Calculated properties

| Formula | Space group | Case | Method | Result |
|---|---|---|---|---|
| YNiGe | Imm2 | - | r²SCAN | density 6.72 g/cm³; energy above competing phases 36 meV/atom; cohesive energy 5.01 eV/atom; states at Fermi level 0.75 per eV per atom |
| TiNi6Si | P4/mmm | - | r²SCAN | volume 11 Å³ per atom |
| tungsten hemiboride (W2B) | I4/mcm | (2 1 1) facet | r²SCAN | surface energy 3.3 J/m² |
| PbZn2O4 | P4_122 | - | r2SCAN+rVV10 | density 7.86 g/cm³; energy above competing phases 8 meV/atom; cohesive energy 3.94 eV/atom |
| Cs2CuAlCl5F | P2_1/m | - | derived from HSE06, and from the study of self-trapping (r2SCAN, with the carrier's self-interaction removed), with any spin-orbit correction | calculated band gap, with any spin-orbit shift, less the depth of the self-trapped hole's level 2.25 eV |
| CsCuSc2Se4 | Cmcm | - | r2SCAN+rVV10 | formation energy -1.6 eV per atom |
| Na2CuSb | P63/mmc | - | rev-vdW-DF2 | density 4.12 g/cm³; energy above competing phases 57 meV/atom; states at Fermi level 0.02 per eV per atom |
| Co3Ni2Pt | C2 | - | r²SCAN | magnetisation 1.27 T; size of the spin polarisation at Fermi level 62 % |